Simulation summary

r2SCAN predicts that Y2GeSi [Amm2] has a Vzz at the Ge nucleus of -8.53 ×10²¹ V/m², a germanium electric field gradient (EFG) asymmetry parameter of 0.33, a modulus of the germanium nuclear quadrupole coupling e²Qq/h of 40.4 MHz, a highest Ge NQR frequency of 6.68 MHz, a Vzz at the Si nucleus of -3.45 ×10²¹ V/m² and a silicon electric field gradient (EFG) asymmetry parameter of 0.39.